Calculated properties

Within r²SCAN+rVV10, a single F atom adsorbed on Ru(0001) (remark: the program warned about an electronic state) is found to have a distance to the nearest Ru atom (at its lowest site) of 2.24 Å, a height above the clean surface's outermost atom (at its lowest site) of 1.63 Å, a Bader charge (at its lowest site) of -0.67 e and a magnitude of its Hirshfeld spin moment (at its lowest site) of 0.00 μB.